Calculated properties

| Formula | Space group | System | Theory | Remark | Result |
|---|---|---|---|---|---|
| Nb3B2 | P4/mbm, #127 | Mo_{Nb} defect (6-fold site), site fraction 1/18 | DFT-r2SCAN | - | lattice constant a 6.195 Å; unit-cell edge length c 3.285 Å; average distance from the dopant site to its 6 nearest neighbors 2.452 Å; volumetric strain based on volume per atom -0.616 % |
| Ga2Al4N3P3 | Cm, #8 | Cd_{Ga} defect (4-fold site), site fraction 1/4 | DFT (LDA) | doubtful: it includes the strain energy of another functional's geometry | substitutional energy 1.65 eV |
| RbNbAsO5Cl | P4/nmm | (100) surface, 13.4 Å film | DFT-HSE06 | - | calculated energy gap 4.84 eV |
| LuYO4 | Cm | - | DFT-PBEsol | - | lowest q = 0 optical phonon frequency ν_opt (minus sign if imaginary) 120.2 cm^-1 |
| MnNi2Al3 | - | (110) film, about 8 Å thick | DFT-r2SCAN | - | net spin moment 0.49 Bohr magnetons per atom |
| SbAsTe3 | Pnma | sheet, 3 layers | r2SCAN+D3(BJ)-ATM | - | calculated energy gap 0.72 eV |
| Al3Ga2NP4 | Imm2, #44 | - | GFN1-xTB (tight binding) | - | atomic volume 19.8 Å³ per atom |
| Zr6In2N | Fm-3m, #225 | P_{N} defect, site fraction 1/4 | DFT-HSE06 | - | substitutional energy 0.93 eV |
| MoWO6 | P4mm, #99 | neutral F_{i} defect, simulation box of 32 atoms | SCAN | - | net spin magnetic moment per cell 1 μB; largest single-site spin moment (m_max) 0.664 μB |
| dicalcium cuprate | Immm, #71 | Ga_{Cu} defect, site fraction 1/5 | r2SCAN+SOC | doubtful: it includes the strain energy of another functional's geometry | substitutional energy -0.95 eV |
| AgMnO4 | P21/c | (010) surface, 4.2 Å film | r2SCAN+rVV10 | doubtful: it includes the strain energy of another functional's geometry | surface energy per unit area 0.38 J m⁻² |
| 2H-TaS2 | P63/mmc | C substituting for S, 1 in 16 | rVV10 | - | density of states N(E) averaged over approximately EF ± 0.4 eV 0.498 states/eV per atom |
| Nb5Ge2Sb | I4/mcm, #140 | neutral Sb_{Nb} defect (11-fold site), simulation box of 32 atoms | DFT-r2SCAN | - | average displacement of first-nearest-neighbor atoms away from the defect site 0.036 Å; largest displacement magnitude among host-lattice atoms 0.253 Å |
| hafnium nitride(10-10) surface | P6_3/mmc, #194 | t_film = 8.1 Å | MACE-MPA-0 (machine-learned potential) | - | surface energy per unit area 1.81 J m⁻² |
| FeAlGe | P4_2/mmc, #131 | Ga_{Al} defect, 25% Ga doping | r2SCAN+rVV10 | - | density of states N(E) averaged over approximately EF ± 0.4 eV 0.592 states/eV per atom |
| TiFe3C | Pm-3m | Hf substituting for Ti, 1 in 8 | r2SCAN+rVV10 | - | density of states N(E) averaged over approximately EF ± 0.4 eV 0.536 states/eV per atom |
| Ta8Co | I4/mmm, #139 | - | EAM (force field) | - | bulk modulus B 175 GPa |
| HfTeSe4 | P2/m, #10 | nanosheet, 4L | LAK | doubtful | directional harmonic mean hole mass ⟨1/mh*⟩⁻¹ 0.253 m_e |
| YIr4Ga6(001) surface | I-42m, #121 | t_film = 4.6 Å | DFT (LDA) | doubtful | work function φ 4.87 eV |
| Mn2Pd3Ag5Au | Cm, #8 | - | WC | - | net spin moment 0.79 Bohr magnetons per atom |
| Ta4SnC2As | P-6m2, #187 | - | DFT-PBEsol | - | lowest q = 0 optical phonon frequency ν_opt (minus sign if imaginary) 70.67 cm^-1 |
| CoTeMoO6 | P2_12_12, #18 | nanosheet, 2L | rVV10 | not the ground state | electron affinity χ 5.71 eV |
| Hf4Ru3Ir(100) surface | I4/mmm, #139 | t_film = 4.6 Å | DFT-r2SCAN | - | nearest-neighbor distance averaged over all atoms 2.636 Å; vertical distance between the film's topmost and bottommost nuclei 2.244 Å; shortest nearest-neighbor distance 2.627 Å |
| Ba3Sr(100) surface | C2/m, #12 | t_film = 12.2 Å | DFT-r2SCAN | - | surface energy per unit area 0.32 J m⁻² |
| Hf3Zr2S6Se4 | P3m1, #156 | neutral V_{S} defect (site 2 of 6), 45-atom simulation cell, with respect to the elemental phases | MACE-MPA-0+D3(BJ) (machine-learned potential) | - | E_f 3.06 eV |
| TiSn3S6Se2 | P3m1, #156 | Sb_{Sn} defect (site 3 of 3), site fraction 1/12 | r2SCAN+D3(BJ) | - | lattice constant a 3.654 Å; unit-cell edge length c 23.89 Å; average distance from the dopant site to its 6 nearest neighbors 2.659 Å; volumetric strain based on volume per atom 0.185 % |
| VMnFeAl(110) surface | F-43m, #216 | t_film = 4.0 Å | vdW-DF2 | doubtful | density of states N(E) averaged over approximately EF ± 0.2 eV 0.865 states/eV per atom; spin polarization around the Fermi energy -34.62 %; largest single-site spin moment (m_max) 2.810 μB |
| Ba2LaRuO6 | P-1, #2 | Lu_{Ba} defect, site fraction 1/6 | DFT-HSE06 | not the ground state; doubtful | calculated largest gap near EF 0.832 eV |
| Y2IrNi | Fm-3m, #225 | neutral V_{Ir} defect, 32-atom simulation cell, with respect to the elemental phases | DFT-r2SCAN | - | E_f 1.95 eV |
| Sc4ZrAg5 | P4/mmm | - | PET-OMat-S (machine-learned potential) | - | bulk modulus B 82 GPa |
| CsCl-type NiMn | - | Bi_{Ni} defect, site fraction 1/16 | DFT-PBEsol | - | density of states N(E) averaged over approximately EF ± 0.4 eV 0.851 states/eV per atom; spin polarization around the Fermi energy -42.58 %; net spin magnetic moment per cell 66.13 μB; largest single-site spin moment (m_max) 3.415 μB |
| Y6RuGa2(10-10) surface | P-62m, #189 | t_film = 6.7 Å | optPBE-vdW | - | density of states N(E) averaged over approximately EF ± 0.2 eV 1.362 states/eV per atom |